Calculated properties

## cubic NiSi2 (Fm-3m, no. 225), migration of the gallium interstitial
r2SCAN results
remark: not checked against measurements
migration energy for three-dimensional diffusion: 1.40 eV
highest saddle-point energy along the Ga diffusion path relative to bulk Ga: 5.70 eV

## BaZrO3 perovskite (2 Nd_Ba + 1 Ba vacancy per 8 f.u.), most stable configuration found, relaxed to zero stress, Pmm2, apc ≤ bpc ≤ cpc
PBEsol results
remark: the same calculation in r2SCAN+rVV10 missed its lab check; the cell is polar, so this may be a frozen ferroelectric's response
soft-mode frequency along the a axis: 219 cm⁻¹
frequency of the soft mode polarized along b: 193 cm⁻¹
c-axis soft-mode frequency: 48 cm⁻¹
soft-mode share of the a-axis lattice permittivity: 0.12
soft-mode share of the b-axis lattice permittivity: 0.12
fractional soft-mode contribution to ε_ion along c: 0.14

## amorphous In-Ga-Zn oxide (In:Ga:Zn = 2:1:3), O atom (bonded to 4 In; 3.93 Å from the defect) at interstitial H (charge -1; as a hydroxyl; nearest metals Zn at 2.3 Å, In at 2.5 Å, Zn at 2.6 Å, In at 2.8 Å and In at 2.8 Å)
r2SCAN results
remark: not checked against measurements; a learned potential made the glass; it may ionize in a larger cell; metals trap two of the electrons, and in HSE06 such forms are almost never as stable as charge +1; without the cell's charged background, about 0.2 eV higher per unit of positive charge; with the core hole its sign may differ
initial-state O 1s core-level binding energy shift relative to the O average in the defect-free film: 0.39 eV
initial-state chemical shift of the O 1s XPS binding energy from the same atom's defect-free value: 0.24 eV

## amorphous In-Zn oxide (In:Zn = 5:1), O atom (bonded to 3 In and 1 Zn at 1.94 to 2.42 Å), defect-free, quenched sample 3
HSE06 on r2SCAN geometries results
remark: such values missed their lab check; a learned potential made the glass
¹⁷O NMR quadrupolar coupling parameter C_Q: -1.68 MHz